Simulation summary

(Zn, Si)-codoped w-GaN with Zn on 16.7% and Si on 16.7% of cation sites, stress-free, one quasi-random Ga32Zn8Si8N48 cell; DFT (r2SCAN) (remark: not checked against measurements); piezoelectrically stiffened longitudinal sound velocity along the c axis 8.31 km s⁻¹
Ga-doped wurtzite Al₀.₆₇Sc₀.₃₃N with Ga on 16.7% of cation sites, (0001) film at -3% biaxial strain, one quasi-random Al24Sc16Ga8N48 cell; DFT (r2SCAN) (remark: not checked against measurements); piezoelectrically stiffened longitudinal sound velocity along the c axis 8.96 km s⁻¹
(In, Y)-codoped w-AlN with In on 16.7% and Y on 16.7% of cation sites, stress-free, one quasi-random Al32In8Y8N48 cell; r2SCAN+rVV10; piezoelectrically stiffened longitudinal sound velocity along the c axis 8.20 km s⁻¹
B-doped wurtzite GaN with B on 16.7% of cation sites, (0001) film at +1% biaxial strain, one quasi-random Ga40B8N48 cell; DFT (r2SCAN) (remark: not checked against measurements; linear only in small strains); piezoelectrically stiffened longitudinal sound velocity along the c axis 7.97 km s⁻¹
Y-doped wurtzite GaN with Y on 16.7% of cation sites, (0001) film at -2% biaxial strain, one quasi-random Ga40Y8N48 cell; DFT (r2SCAN) (remark: not checked against measurements); piezoelectrically stiffened longitudinal sound velocity along the c axis 7.35 km s⁻¹
wurtzite Al0.67Sc0.33N with B on 8.33% of the cation sites, stress-free, one quasi-random Al28Sc16B4N48 cell; r2SCAN+rVV10; piezoelectrically stiffened longitudinal sound velocity along the c axis 8.19 km s⁻¹
Sc-doped wurtzite GaN with Sc on 41.7% of cation sites, (0001) film at -1% biaxial strain, one quasi-random Ga28Sc20N48 cell; DFT (r2SCAN) (remark: not checked against measurements); piezoelectrically stiffened longitudinal sound velocity along the c axis 7.14 km s⁻¹
(Sr, Zr)-codoped w-GaN with Sr on 25% and Zr on 25% of cation sites, stress-free, one quasi-random Ga24Sr12Zr12N48 cell; DFT (LDA) (remark: not checked against measurements); piezoelectrically stiffened longitudinal sound velocity along the c axis 5.59 km s⁻¹
hexagonal wurtzite Al₀.₇₅Sc₀.₂₅N with a cation-site Hf fraction of 4.17% and an anion-site C fraction of 4.17%, stress-free, one quasi-random Al34Sc12Hf2C2N46 cell; hybrid DFT (HSE06); piezoelectrically stiffened longitudinal sound velocity along the c axis 8.59 km s⁻¹
wurtzite AlN with La on 8.33% of the cation sites, (0001) film at +3% biaxial strain, one quasi-random Al44La4N48 cell; r2SCAN+rVV10 (remark: not checked against measurements); piezoelectrically stiffened longitudinal sound velocity along the c axis 9.28 km s⁻¹
(Zn, Ti)-codoped w-GaN with Zn on 8.33% and Ti on 8.33% of cation sites, stress-free, one quasi-random Ga40Zn4Ti4N48 cell; DFT (LDA) (remark: not checked against measurements); piezoelectrically stiffened longitudinal sound velocity along the c axis 7.80 km s⁻¹
wurtzite GaN with B on 8.33% of the cation sites, (0001) film at -1% biaxial strain, one quasi-random Ga44B4N48 cell; DFT (LDA) (remark: not checked against measurements); piezoelectrically stiffened longitudinal sound velocity along the c axis 8.43 km s⁻¹
anion-substituted wurtzite AlN with 4.17 C and 4.17 O atoms per 100 anion sites, stress-free, Al48C2N44O2 cell; DFT (LDA); piezoelectrically stiffened longitudinal sound velocity along the c axis 10.78 km s⁻¹
wurtzite AlN with Y on 16.7% of the cation sites, (0001) film at +1% biaxial strain, one quasi-random Al40Y8N48 cell; r2SCAN+rVV10 (remark: not checked against measurements); piezoelectrically stiffened longitudinal sound velocity along the c axis 9.20 km s⁻¹
wurtzite AlN with Mg on 16.7% of the cation sites and V on 8.33% of the cation sites, stress-free, one quasi-random Al36Mg8V4N48 cell; hybrid DFT (HSE06); piezoelectrically stiffened longitudinal sound velocity along the c axis 9.95 km s⁻¹
B-doped wurtzite AlN with B on 16.7% of cation sites, stress-free, one quasi-random Al40B8N48 cell; r2SCAN+rVV10; piezoelectrically stiffened longitudinal sound velocity along the c axis 11.23 km s⁻¹
(Zn, Ta)-codoped w-AlN with Zn on 8.33% and Ta on 4.17% of cation sites, stress-free, one quasi-random Al42Zn4Ta2N48 cell; r2SCAN+rVV10; piezoelectrically stiffened longitudinal sound velocity along the c axis 9.75 km s⁻¹
w-AlN with 6.25% O on the anion sublattice and 2.08% compensating vacancies on the cation sublattice, (0001) film at -1% biaxial strain, Al47N45O3 cell; DFT (PBEsol) (remark: not checked against measurements); piezoelectrically stiffened longitudinal sound velocity along the c axis 10.85 km s⁻¹
wurtzite GaN with Ca on 25% of the cation sites and Si on 25% of the cation sites, stress-free, one quasi-random Ga24Ca12Si12N48 cell; hybrid DFT (HSE06) (remark: not checked against measurements); piezoelectrically stiffened longitudinal sound velocity along the c axis 7.78 km s⁻¹
vacancy-compensated Mg-doped wurtzite Al₀.₆₇Sc₀.₃₃N (Mg on 18.8% of cation sites, vacancies on 6.25% of N sites), stress-free, one quasi-random Al23Sc16Mg9N45 cell; r2SCAN+rVV10; piezoelectrically stiffened longitudinal sound velocity along the c axis 7.52 km s⁻¹
(Mg, Si)-codoped w-GaN with Mg on 8.33% and Si on 8.33% of cation sites, (0001) film at -2% biaxial strain, one quasi-random Ga40Mg4Si4N48 cell; DFT (PBEsol) (remark: not checked against measurements); piezoelectrically stiffened longitudinal sound velocity along the c axis 8.35 km s⁻¹
P6_3mc ZnO, (0001) film at -3% biaxial strain; r2SCAN+rVV10 (remark: not checked against measurements); piezoelectrically stiffened longitudinal sound velocity along the c axis 7.13 km s⁻¹
(Zn, V)-codoped w-AlN with Zn on 8.33% and V on 4.17% of cation sites, stress-free, one quasi-random Al42Zn4V2N48 cell; DFT (PBEsol); piezoelectrically stiffened longitudinal sound velocity along the c axis 10.00 km s⁻¹
(Zn, W)-codoped w-GaN with Zn on 6.25% and W on 2.08% of cation sites, stress-free, one quasi-random Ga44Zn3WN48 cell; hybrid DFT (HSE06) (remark: not checked against measurements); piezoelectrically stiffened longitudinal sound velocity along the c axis 7.77 km s⁻¹